DFT results

Zr_Al in sapphire (Al2O3) (spin state with total moment 0 μB for defect charge +1 and 1 μB for defect charge 0) was studied in DD-r2SCAN (remark: such values missed their lab check), where its relaxation energy (charge +1, from the geometry of charge 0) equals 1.23 eV, its Huang Rhys factor (charge +1, from the geometry of charge 0) equals 15, its effective phonon energy (charge +1, along the +1/0 configuration coordinate) equals 75 meV, its relaxation energy (charge 0, from the geometry of charge +1) equals 1.24 eV, its Huang Rhys factor (charge 0, from the geometry of charge +1) equals 15 and its effective phonon energy (charge 0, along the +1/0 configuration coordinate) equals 73 meV.